{"compound": "tetragonal Sm5Ir2O12", "space_group": "I4_1/a", "method": "HSE", "remark": "4f levels left out", "calculated band gap [eV]": 1.08}